First-principles data

formula	symmetry	method	remark	result
Ag2HfMgSe4	I-4	DFT-PBEsol	-	hole mass (harmonic mean over directions) 1.054 m_e; shear modulus (Hill average) 9.69 GPa; Young's modulus (Hill average) 27.41 GPa; elastic constant C11 62.75 GPa; elastic constant C12 47.17 GPa
C2H2Cl4	P21/c	EV93	doubtful	hole mass (harmonic mean over directions) 4.689 m_e